DFT results

Crystal; Space group; Functional; ΔE_mix vs. P63/m Ge3N4 and P63/m Sn3N4 [meV per atom]
SnGe2N4; P2_1/m, no. 11; r2SCAN; 38.41